DFT results

Compound; System; Theory; Result
the product complex of the gas-phase protolysis Nb((CH3)3CN)(N(CH3)2)3 + CH3OH → Nb((CH3)3CN)(N(CH3)2)2(CH3O) + HN(CH3)2; singlet; ωB97X-D3(BJ); "Nb-N distance (bond that the reaction breaks) 2.42 Å; Nb-N Mayer bond order (bond that the reaction breaks) 0.31; H-O distance (bond that the reaction breaks) 2.54 Å; H-O Mayer bond order (bond that the reaction breaks) 0.00; Nb-O distance (bond that the reaction forms) 1.98 Å; Nb-O Mayer bond order (bond that the reaction forms) 0.79"
gas-phase reaction Nb(NH₂)Cl₄ + NH₃ → Nb(NH₂)₂Cl₃ + HCl; -; ωB97X-D3(BJ); "Nb-N distance (new bond in the first product) 1.96 Å; Nb-N Mayer bond order (new bond in the first product) 1.23; Hirshfeld charge on the Nb in the first product 0.81 e; H-Cl distance (new bond in the second product) 1.28 Å; H-Cl Mayer bond order (new bond in the second product) 0.99"
transition state of the gas-phase protolysis Nb(N(CH3)2)5 + CH3OH → Nb(N(CH3)2)4(CH3O) + HN(CH3)2; S = 0 pathway; ωB97X-D3(BJ); "Nb-N distance (breaking bond) 2.24 Å; Nb-N Mayer bond order (breaking bond) 0.56; H-O distance (breaking bond) 1.12 Å; H-O Mayer bond order (breaking bond) 0.62; Nb-O distance (forming bond) 2.32 Å; Nb-O Mayer bond order (forming bond) 0.43"